DFT results

Ba2ZnP2 (No. 72) | HSE06 | E_f: -1.04 eV/atom
K3RbAg2Bi2 (No. 6) | PET-OMat-S (machine-learned potential) | E_f: -0.32 eV/atom
Cs4ZnSb2 (No. 166) | PET-MAD-S 1.6 (machine-learned potential) | E_f: -0.60 eV/atom
Pb2CdS3 (No. 63) | LDA | E_f: -0.59 eV/atom
TiRuNiAl (No. 216) | PBEsol | E_f: -0.67 eV/atom
Ca4PI5 (No. 12) | PBEsol | E_f: -1.72 eV/atom
TiW2Sb (No. 131) | rev-vdW-DF2 | E_f: 0.17 eV/atom
pyrite-type MgO2 | HSE06 (remark: doubtful: it includes the strain energy of another functional's geometry) | E_f: -1.78 eV/atom [measured: formation enthalpy -148.9 kcal/mol (298 K)]
Li4Pd4Ge (No. 139) | r²SCAN | E_f: -0.47 eV/atom
Al3PAs2 (P63mc) | vdW-DF-cx (remark: doubtful: it includes the strain energy of another functional's geometry) | E_f: -0.51 eV/atom
PbLaZnNbO6 (No. 146) | PBEsol | E_f: -2.39 eV/atom
RuGe2 (No. 12) | PET-MAD-S 1.6 (machine-learned potential) | E_f: -0.22 eV/atom
thortveitite (Sc2Si2O7) (No. 12) | LDA | E_f: -3.50 eV/atom
Cu2AgNi3O6 (C2/m) | PBEsol | E_f: -0.54 eV/atom
LuSeF (No. 63) | PBEsol | E_f: -2.78 eV/atom
Au3Ag2 (No. 12) | r²SCAN | E_f: -0.06 eV/atom